First-principles data

We ran r²SCAN on Rh$_2$NiCr (I4/mmm, tetragonal) and found that its real dielectric function ε$_1$(633 nm) is -14 and its imaginary dielectric function ε$_2$(633 nm) is 25. When Li2PbZrF8 (I-4) is calculated with r²SCAN shifted to the HSE06 gap, the direct absorption edge (α = 1 μm⁻¹) is 6.79 eV, the calculated absorption onset relative to the band gap is 0.08 eV, the direct absorption edge (α = 10 μm⁻¹) is 6.79 eV, the α$_{dir}$(589 nm) is 0.00 per μm and the maximum theoretical PV efficiency for a 0.5-micrometer-thick absorber (direct absorption only) is 0.0 %. When YMgAg2 (P63/mmc) is calculated with r²SCAN, the elastic shear modulus is 25.0 GPa, the Young's modulus is 67.2 GPa, the Poisson's ratio ν is 0.34, the mass density is 6.28 g/cm^3, the bulk modulus B is 71.3 GPa and the universal elastic anisotropy (A$_U$) is 0.10. We ran r²SCAN shifted to the HSE06 gap on Sn$_2$Zn$_2$BaO$_7$ (I4/mmm, tetragonal) and found that its static index of refraction (electronic only) is 1.98, its optical dielectric constant is 3.93, its index of refraction at 589 nm is 2.03, its long-wavelength Δn is 0.002, its Δn(589 nm) is 0.000 and its Abbe coefficient is 29. When Ag$_5$Pd$_3$ (Cmmm, orthorhombic) is calculated with r²SCAN, the bulk modulus B is 130 GPa. We ran r²SCAN on Rh$_4$La$_2$Sb$_3$Te (P$\bar{4}$m2, tetragonal) and found that its minimum Rh–Sb interatomic distance is 2.60 angstrom, its minimum Rh–Te interatomic distance is 2.61 angstrom and its minimum La–Rh interatomic distance is 3.42 angstrom. We ran r²SCAN on Rh$_3$La$_3$Si$_2$ (Pnma, orthorhombic) and found that its mean Bader atomic volume of lanthanum is 22.8 Å^3, its mean Bader atomic volume of rhodium is 24.0 Å^3 and its mean Bader atomic volume of silicon is 16.8 Å^3. When Ni$_9$S$_8$ (C222, orthorhombic) is calculated with r²SCAN, the product of resistivity and electron mean free path along the least favourable axis is 45.0 ×10⁻¹⁶ Ω m². We ran r²SCAN on KNa4GaO4 (Pbca) and found that its E$_g$ (r2SCAN, no SOC) is 3.20 eV. When CoZrGe$_3$ (Cmmm, orthorhombic) is calculated with r²SCAN, the Zr 4d PDOS per atom integrated over occupied states is 3.1, the zirconium 4d band centre (filled states only, Fermi level at zero) is -2.45 eV, the Co 3d PDOS per atom integrated over occupied states is 8.1, the cobalt 3d band centre (filled states only, Fermi level at zero) is -2.00 eV, the Ge 4s PDOS per atom integrated over occupied states is 1.3 and the germanium 4s band centre (filled states only, Fermi level at zero) is -9.32 eV. We ran r²SCAN+rVV10 on NiNbTeSe (Pmna, orthorhombic) and found that its plasma frequency ω$_p$ is 1.88 eV, its v$_F$,rms is 2.71 ×10⁵ m/s, its ρλ is 40.3 ×10⁻¹⁶ Ω m², its lowest Drude plasma frequency is 1.25 eV, its maximum plasma frequency is 2.70 eV and its product of resistivity and electron mean free path along the most favourable axis is 21.3 ×10⁻¹⁶ Ω m². When LaGeS$_3$ (P2$_1$/c, monoclinic) is calculated with HSE06, the calculated E$_g$ (direct) is 3.13 eV and the calculated band gap with SOC is 2.90 eV.